intermetallic PtAg3 (I4/mmm, #139)
functional: WC
calculated band gap Eg: 0.00 eV

Pd2AsSe (P21/c, #14), (001) surface, 11.4 Å slab
functional: AM05
near-Fermi-level density of states (DOS, window half-width ≈ 0.2 eV): 0.476 states/eV per atom

intermetallic AuAg2Sn (I-4m2, #119), Pt substitutional on Ag (PtAg) (site 1 of 2), 1-in-16 replacement
functional: HISS
near-Fermi-level density of states (DOS, window half-width ≈ 0.4 eV): 0.186 states/eV per atom

Sn4GeSi9 (Cm), neutral Si vacancy (site 8 of 9), 42-atom cell, from the pure elements
functional: HSE06 hybrid DFT
remark: doubtful: it includes the strain energy of another functional's geometry
defect formation energy: 1.75 eV